Computed values

Crystal, Symmetry, Case, Theory, Result
Ir₆MoTa₅, Pm, -, MACE-MPA-0 (machine-learned potential), bulk modulus 278 GPa
Ta8Nb2C7S, C2/m, middle pair, HISS, density of states within about 0.4 eV of the Fermi level 0.270 states/eV per atom